First-principles data

Formula & Space group & Case & Theory & Remark & Result & measured \\
\hline
CdGeP2 chalcopyrite & - & - & hybrid DFT (HSE06) & - & elastic constant C44 53.58 GPa; Poisson's ratio (Hill average) 0.272; longitudinal speed of sound in a polycrystal 5.298 km/s; transverse speed of sound in a polycrystal 2.964 km/s; elastic Debye temperature 348.2 K & Debye temperature 340 K (chalcopyrite) \\
Zr2AlC & R-3m & neutral Zr vacancy, 28-atom cell & DFT (r2SCAN) & - & density of states within about 0.4 eV of the Fermi level 0.465 states/eV per atom & - \\
LaScNi2Ga2 & #164 & - & PET-OMat-S (machine-learned potential) & - & shear modulus (Hill average) 25.71 GPa; Young's modulus (Hill average) 70.13 GPa; elastic constant C11 150.1 GPa; elastic constant C12 85.98 GPa; elastic constant C13 53.20 GPa; elastic constant C33 109.3 GPa & - \\
orthorhombic perovskite NdScO3 & - & - & SCAN+rVV10 & - & net moment 0.6 μB/atom & - \\
Cd2Hg4Se3Te3 & #8 & Ga_{Hg} (next to 2 Se and 2 Te), 1-in-12 replacement & hybrid DFT (HSE06) & doubtful & substitution energy 0.1 eV & - \\
ZrPd2Cu & #59 & Hf_{Zr}, 1-in-8 replacement & DFT (PBEsol) & - & substitution energy -0.1 eV & - \\
WPt12 & Im-3 & (001) surface, 3.7 Å film & EAM (force field) & - & surface energy 2.6 J/m2 & - \\
LaRhNP & #129 & (100)-oriented surface, t_film = 3.9 Å & DFT (r2SCAN) & - & mean distance to the nearest neighbour 2.017 Å; distance between the film's outermost nuclei 2.076 Å; shortest distance between two atoms 1.734 Å & - \\